- Ba2BeAlO3N (C2/m): G₀W₀@r2SCAN calculated E_g (G0W0) 4.14 eV
- AcB2C (R-3m), (11-23) surface: DFT-r2SCAN surface energy per unit area 1.05 J m⁻²
- Tl15Sr16AuBr32Cl16 (Cmm2, no. 35): r2SCAN+rVV10 formation energy per atom -1.93 eV/atom
- Zn8Al8BiAs7S8 (R3m, no. 160): r2SCANh calculated band gap 1.56 eV
- HfPt5Be (P4/mmm): DFT-r2SCAN ρ 18.36 g cm⁻³, cohesive energy per atom 6.39 eV/atom, DOS(E_F) 0.517 per eV per atom
- K2Th2As3 (R-3m): rev-vdW-DF2 formation energy per atom -0.98 eV/atom
- ZnO (Cmcm, no. 63): DFT-r2SCAN ρ 6.47 g cm⁻³, energy relative to competing phases 122 meV/atom, cohesive energy per atom 3.64 eV/atom; vs experiment: ZnO (P63mc): density = 5.606 g/cm³ (bulk), cohesive energy = 174 kcal/mol
- NaBa2OsO6 (Fm-3m), (111) surface: DFT-r2SCAN surface energy per unit area 0.74 J m⁻²